First-principles data

TlBaLaCuO5 in C2 / DFT-r2SCAN / ρ_calc 7.70 g/cc / crystal binding energy relative to isolated atoms 5.00 eV/atom
Li2ReO3 in P4/mmm, transition: Néel / PBE linear response, mean field / mean-field Néel temperature T_N from linear-response theory 1267 K
Sr2CoFeO6 in I4/mmm / r2SCAN+U / ρ_calc 5.62 g/cc / energy relative to competing phases 32 meV per atom / DOS at the Fermi level 0.12 per eV per atom
TaNi in P4/mmm / DFT-r2SCAN / ΔE_f -0.22 eV/atom
ScTaIr4Pt2 in P4/mmm / DFT-PBE / ρ_calc 18.67 g/cc / energy relative to competing phases 49 meV per atom / crystal binding energy relative to isolated atoms 7.33 eV/atom / DOS at the Fermi level 0.44 per eV per atom
SmCu2In in Fm-3m / the free ion's multiplets / μ_eff (free f ion, 300 K) 1.6 μB
ZrSb in P6_3/mmc / the RPA on formation and cohesion (on PBEsol's orbitals) (remark: from hcp Zr) / ΔE_f^RPA -0.78 eV/atom
TaV3B4 in Pmm2 / DFT-PBE / ρ_calc 8.06 g/cc / energy relative to competing phases 29 meV per atom / crystal binding energy relative to isolated atoms 6.98 eV/atom / DOS at the Fermi level 0.31 per eV per atom
MgAuGa in P-62m / DFT-r2SCAN / modulus of rigidity 33.7 GPa / modulus of elasticity in tension 89 GPa
TaNI2 in Imm2 / r2SCAN+rVV10 / magnetization M 0.00 μ_B/atom
Cs3NiO2(O2)2 in P-1 / r2SCAN+U / mean atomic volume 22.4 A^3/atom
SrCaNCl in R-3m / r2SCAN+rVV10 / ρ_calc 3.57 g/cc / energy relative to competing phases 17 meV per atom / crystal binding energy relative to isolated atoms 4.37 eV/atom
Th2Pt2Sn in Cmmm / DFT-r2SCAN / ΔE_f -1.16 eV/atom
HfIrGa in P-62m / DFT-PBE / ΔE_f -0.82 eV/atom
Bi3Sb in Pnma, orbitals: Bi Sb / r2SCAN+D4 / exfoliation energy per unit area 29.6 meV Å⁻² / Bi s-projected share of the highest occupied states of the isolated monolayer 12 % / Bi p-projected share of the highest occupied states of the isolated monolayer 34 % / Sb s-projected share of the highest occupied states of the isolated monolayer 0.0 % / Sb p-projected share of the highest occupied states of the isolated monolayer 52 % / Bi s-projected share of the lowest unoccupied states of the isolated monolayer 6 %
PaZrIr6 in P4/mmm / DFT-r2SCAN / ρ_calc 19.01 g/cc / crystal binding energy relative to isolated atoms 7.70 eV/atom / DOS at the Fermi level 0.476 per eV per atom
Ti4InSnN2 in P-6m2 / DFT-r2SCAN / ρ_calc 6.58 g/cc / energy relative to competing phases 9 meV per atom / crystal binding energy relative to isolated atoms 5.43 eV/atom / DOS at the Fermi level 0.58 per eV per atom
Cs2Cu2TiSe4 in P4_2/mcm / r2SCAN+rVV10 / magnetization M 0.00 μ_B/atom
Ba12Ni2Sn5 in P-6 / DFT-r2SCAN / ρ_calc 5.04 g/cc / energy relative to competing phases 73 meV per atom / crystal binding energy relative to isolated atoms 3.17 eV/atom / DOS at the Fermi level 0.20 per eV per atom
Li4NdPt4 in I4/m / DFT-r2SCAN (remark: 4f moments left out) / magnetization M 0.00 μ_B/atom
KBa2CuO3 in P4/mmm, no spin / DFT-r2SCAN / mean atomic volume 20.3 A^3/atom
Li3TlHg2Te4 in R3m / DFT-r2SCAN / mean atomic volume 29.9 A^3/atom
YW2B6 in Immm / DFT-PBE / mean atomic volume 10.4 A^3/atom
(P4N4Br8)(BrCl)2 in P-1 / DFT-HSE06 / calculated band gap 3.86 eV